Calculated properties

We ran GGA-PBEsol on Fe5Sn (Cmmm) (on the lattice of Fe5Ge) (remark: doubtful: it relaxed to a cell whose proportions differ from the given one's by over 8%) and found that its calculated energy gap is 0.00 eV.
We ran rev-vdW-DF2 on Sc4ZrZn5 (P4/mmm) and found that its DOS within ~0.2 eV of E_F is 0.969 states/eV per atom.
When GaAl3BP5 (R3m) is calculated with evGW0@r²SCAN, the calculated energy gap is 2.07 eV.
When In4Co (Ibam) is calculated with HSE (remark: doubtful: it includes the strain energy of another functional's geometry), the E_form is 0.10 eV per atom.
We ran MACE-MPA-0 (machine-learned potential) on DySnO (P4/nmm) (remark: not the ground state) and found that its minimum optical phonon frequency ω_min at the Γ point (imaginary modes negative) is 19.30 1/cm.
When HfTiZr4Ga4 (P4/m) is calculated with HISS, the calculated energy gap is 0.00 eV.
When CsY2TlTe4 (P-6m2) (+2.4% biaxial strain in the (0001) plane, other dimensions held) is calculated with HSE, the calculated energy gap is 1.85 eV.
When Hg3Be5S7Se (P3m1) (+2.4% biaxial strain in the (10-10) plane, other dimensions held) is calculated with r²SCAN, the calculated energy gap is 0.46 eV.